Heusler HfPd₂Sn (space group #225) by PET-OMat-S (machine-learned potential) -> mean atomic volume 18.0 Å³/atom
ordered Cd₀.₈Hg₀.₂Te (space group #119) by PET-OMat-S (machine-learned potential) -> mean atomic volume 36.5 Å³/atom